| Compound | Case | Method | Remark | Equilibrium charge state for E$_{F}$ = E$_{VBM}$ of 4H-SiC [e] | Most stable charge state when E$_{F}$ lies at the CBM of 4H-SiC [e] |
|---|---|---|---|---|---|
| interstitial H near the SiO$_{2}$/4H-SiC interfaces on both polar faces | 1.1 Å into the amorphous SiO2 from interface 2, the C face, (000-1), of 4H-SiC against SiO2, bonded to 1 O at charge +1, bonded to 1 O at charge -1 | hybrid DFT (HSE06) | one site in one model; shallow levels aren't counted; probably a metastable form; the H stays a proton, with its electrons on the stack's own atoms; its depth differs with its charge | 1 | -1 |